First-principles data

Sr2BiGaS5 [#36], calculated at 300 K by r2SCAN+rVV10 => frequency at 50% cumulative lattice thermal conductivity 38 cm^-1, frequency at 90% cumulative lattice thermal conductivity 122 cm^-1